an O vacancy near the interface of SiO2 on GaN(1-100), 4.5 Å into the amorphous SiO2 from interface 1, at a site bonded to 2 Si
functional: r²SCAN
remark: one site in one model; one charge is only metastable; the same calculation in HSE06 missed its lab check
thermodynamic charge-state transition energy (+1/0) from the valence band top of GaN: -0.08 eV

F on N's site with added H near the interface of Si3N4 on the polar faces of GaN, 1.2 Å deep in GaN, interface 1, Ga-face (0001) GaN/Si3N4
functional: r²SCAN
remark: one site in one model; a metastable level in HSE06; its depth differs with its charge; the same calculation in HSE06 missed its lab check
thermodynamic charge-state transition energy (+3/+2) from the valence band top of GaN: 1.75 eV
thermodynamic charge-state transition energy (+2/+1) from the valence band top of GaN: 1.25 eV